{"compound": "A15 AlV3", "system": "ferromagnetic", "method": "DFT-PBEsol", "remark": "doubtful", "V/N [Å^3/atom]": 13.4}